With r2SCAN+rVV10 with HSE06 band edges, we obtain for the K₂Pt(110)/Gd₂O₃(110) interface (remark: 4f levels left out) a valence band offset (K₂Pt relative to Gd₂O₃) of 2.01 eV and a conduction band offset (K₂Pt relative to Gd₂O₃) of -1.55 eV.

With r2SCAN meta-GGA, we obtain for La in place of Ni at the interface of NiSi(100) on Si(111) (1.3×10¹⁴ per cm²) (remark: another sort of site lies lower; the contact is strongly strained; an idealized interface; this method failed its lab check) a site energy when replacing silicon in the interior of NiSi, with the main interface site taken as zero of 1.96 eV.

Calculations on Cd₂SeTe(110) with a Sc overlayer with r2SCAN with HSE06 band edges (remark: this method failed a lab check: a barrier's change between two contacts on one III–V crystal; this method failed a lab check: a barrier's change between two nitrides or other such compounds on Si or Ge) yield a φBn of -0.32 eV and a φBp of 1.42 eV.

Calculations on the a-HfO₂–crystalline WC interface with r2SCAN with HSE06 band edges (remark: a learned potential made the glass; doubtful) yield a φBp of 3.761 eV.